According to LAK on r²SCAN+rVV10 geometries, 2H-MoSe2 (space group P63/mmc) with Sb replacing 1% of the Se atoms (3.2×10²⁰ cm⁻³) (ordered uncharged dopants in a bulk layered crystal, r2SCAN+rVV10-optimized lattice of the undoped material, spin-orbit effects ignored) (remark: not checked against measurements) has a separation above the conduction band edge of the valley at 0.25 of the way from K to H, undoped host of 0.172 eV, a doping-induced change in the energy of the electron valley at 0.25 along the K→H line above the conduction band edge of 0.009 eV, an energy depth of the K valence valley under the valence band edge, undoped host of 0.315 eV and a shift on doping of the K hole-valley depth below the valence band maximum of -0.061 eV.
According to r²SCAN on r²SCAN+rVV10 geometries, 2H-WS2 (space group P63/mmc) with Sb replacing 1% of the S atoms (3.7×10²⁰ cm⁻³) (ordered uncharged dopants in a bulk layered crystal, r2SCAN+rVV10-optimized lattice of the undoped material, spin-orbit effects ignored) (remark: not checked against measurements) has a separation above the conduction band edge of the valley at 0.25 of the way from K to H, undoped host of 0.169 eV and a doping-induced change in the energy of the electron valley at 0.25 along the K→H line above the conduction band edge of 0.017 eV.
According to LAK on r²SCAN+rVV10 geometries, hexagonal MoSe2 (2H, P63/mmc) with 6.25% I occupancy of the Se site (2.0×10²¹ I atoms/cm³) (ordered uncharged dopants in a bulk layered crystal, r2SCAN+rVV10-optimized lattice of the undoped material, spin-orbit effects ignored) (remark: not checked against measurements; its carriers are neither clearly free nor bound) has a separation above the conduction band edge of the valley at 0.25 of the way from K to H, undoped host of 0.172 eV, an energy depth of the K valence valley under the valence band edge, undoped host of 0.315 eV and a shift on doping of the K hole-valley depth below the valence band maximum of -0.021 eV.
At the TASK on r²SCAN+rVV10 geometries level, 2H-MoSe2 (space group P63/mmc) with Ge replacing 2.08% of the Se atoms (6.7×10²⁰ cm⁻³) (ordered uncharged dopants in a bulk layered crystal, r2SCAN+rVV10-optimized lattice of the undoped material, spin-orbit effects ignored) (remark: not checked against measurements) shows a separation above the conduction band edge of the valley at 0.25 of the way from K to H, undoped host of 0.033 eV, a doping-induced change in the energy of the electron valley at 0.25 along the K→H line above the conduction band edge of 0.002 eV, an energy depth of the K valence valley under the valence band edge, undoped host of 0.329 eV and a shift on doping of the K hole-valley depth below the valence band maximum of -0.182 eV.